| Compound | Space group | Case | Theory | Volume [Å³ per atom] |
|---|---|---|---|---|
| cubic ordered Ba₀.₂₅Sr₀.₇₅O | Pm3̄m, no. 221 | +2% equibiaxial strain in (001) | HSE06 | 18.7 |
| triclinic Na₂InSbI₅Br | P1, no. 1 | - | r²SCAN | 39.9 |
| Ca4MgS5 | Immm | - | SevenNet-l3i5+D3(BJ) (machine-learned potential) | 21.4 |
| cubic BaSrAuP | F4̄3m, no. 216 | - | PET-MAD-S 1.6 (machine-learned potential) | 28.5 |
| MgTi2O4 | Fd-3m | - | PBEsol | 10.7 |
| tetragonal Ga₄Al₂P₃As₃ | P4̄m2, no. 115 | - | PET-OMat-S (machine-learned potential) | 22.2 |
| K2Na2SeTe | P4mm | - | PBEsol+SOC | 31.3 |
| LaIrSb2 | P4/nmm | - | BEEF-vdW | 25.4 |
| orthorhombic Zn₃Se₂Te | Imm2, no. 44 | - | LDA | 23.3 |
| hexagonal SrAu₂Al₃ | P6/mmm, no. 191 | - | r²SCAN | 19.9 |
| ZrTi | P-6m2 | 1 + 1 superlattice | r²SCAN | 20.5 |
| rhombohedral TaHfMoP₃ | R3, no. 146 | - | TM | 15.7 |